1. single Ru adatom on α-cristobalite SiO2(101) with 4.9 Si-CH3 per nm², adsorbed without reacting with the surface: PBEsol (remark: the same calculation in r2SCAN+rVV10 missed its lab check; rests on an intact structure that is metastable against reacting with the surface) binding energy against the free atom (positive if bound) 1.58 eV
2. reaction CH2ClBr(g) + e⁻ → CH2Br⁺(g) + Cl⁻(g) + e⁻: PBE0-D3(BJ)//ωB97X-D3(BJ) (remark: not checked against measurements) thermochemical threshold energy at 0 K 8.53 eV
3. reaction [FeCl2(H2O)4]⁺ ⇌ [FeCl2(OH)(H2O)2] + H2O + H⁺ in aqueous solution: r²SCAN-D4/SMD//B3LYP-D4 with no outer waters and a literature proton hydration energy (remark: the same calculation in ωB97M-V/SMD missed its lab check; the method's mean absolute error on like measurements is 4.0 log units) pKa at 25 °C 0.0
4. oxidation of the Si–Si bond in the silicon cluster model SiH2(OH)-SiH3 by HO2⁻ in aqueous solution, reactants plus 3 explicit H2O, etchant conc. 1 M, multistep oxidative route: PBE0-D3(BJ)/SMD//B3LYP-D4 (remark: this method missed its lab check) Gibbs energy of the reactant complex relative to the separated reactants (25 °C) -14.7 kJ/mol, Gibbs energy of the first transition state relative to the separated reactants (Si-O forms, 25 °C) 19.1 kJ/mol, Gibbs energy of the intermediate relative to the separated reactants (adduct, 25 °C) -0.6 kJ/mol, Gibbs energy of the second transition state relative to the separated reactants (Si-O forms, Si-Si breaks, O-O breaks and H transfer, 25 °C) 10.0 kJ/mol, Gibbs energy of the product complex relative to the separated reactants (25 °C) -519.9 kJ/mol
5. gaseous PH2Br⁺, doublet, cation of: bromophosphine: ωB97X-D3(BJ) harmonic wavenumber (mode 1 of 6 in ascending order) 522 cm-1, harmonic wavenumber (mode 2 of 6 in ascending order) 688 cm-1, harmonic wavenumber (mode 3 of 6 in ascending order) 716 cm-1, harmonic wavenumber (mode 4 of 6 in ascending order) 1055 cm-1, harmonic wavenumber (mode 5 of 6 in ascending order) 2488 cm-1, harmonic wavenumber (mode 6 of 6 in ascending order) 2537 cm-1
6. boron nitride (BN) (space group #216), O(N)–H(i), lowest-energy configuration for each charge state: HSE06 (remark: the pair may not be bound; not checked against measurements) lowest principal value of the elastic dipole (positive if it expands the crystal) (charge +2, Fermi level at the valence band top) 5.1 eV, middle principal value of the elastic dipole (positive if it expands the crystal) (charge +2, Fermi level at the valence band top) 7.8 eV, highest principal value of the elastic dipole (positive if it expands the crystal) (charge +2, Fermi level at the valence band top) 25.0 eV
7. B3 aluminum arsenide, Pd(Al): DD-RSH-CAM (remark: less sure for a partly filled d or f shell) transition level above valence band (+1/0) 0.57 eV, transition level below conduction band (+1/0) 1.67 eV, transition level above valence band (0/-1) 0.83 eV, transition level below conduction band (0/-1) 1.40 eV, transition level above valence band (-1/-2) 1.79 eV, transition level below conduction band (-1/-2) 0.44 eV
8. gaseous BCl2, name: boron dichloride: ωB97M-V//ωB97X-D3(BJ) B 2s share of the extra electron's orbital in the relaxed anion 43 %, B 2p share of the extra electron's orbital in the relaxed anion 28 %, Cl 3p share of the extra electron's orbital in the relaxed anion 20 %, share of the extra electron's orbital in the relaxed anion that lies outside the free atoms' occupied shells 8 %, root-mean-square radius of the extra electron's orbital in the relaxed anion 1.8 Å
9. NbGe2 (space group P6222), r2SCAN structure: PBEsol + Boltzmann transport with a constant mean free path (remark: the same calculation in r2SCAN missed its lab check) apparent carrier density from the size of the mean Hall coefficient at 295 K 2.66 ×10²² cm⁻³, Hall mobility at 295 K per nm of mean free path 1.34 cm²/(V s)
10. B-tantalum pentoxide (space group #15), C(Ta): r2SCAN (remark: this charge state isn't settled) Bader charge of the C atom (defect charge +3) 2.37 e, Bader charge of the C atom (defect charge +2) 2.37 e, Bader charge of the C atom (defect charge -1) 2.38 e
11. one zinc atom on an unsupported 1H-MoS2 monolayer with a pair of sulfur vacancies stacked directly above one another in the two faces, adsorption geometry, 79-atom sheet under periodic boundary conditions: r²SCAN+rVV10 highest filled level relative to the vacuum (on the atom's side) -5.33 eV, lowest empty level relative to the vacuum (on the atom's side) -4.60 eV
12. gaseous SnH2(NH3)⁺, doublet, cation of: amminedihydridotin: ωB97X-D3(BJ) Sn-H distance (center to ligand) 1.702 Å, Sn-N distance 2.251 Å, H-Sn-H angle 118 degrees, H-Sn-N angle 97 degrees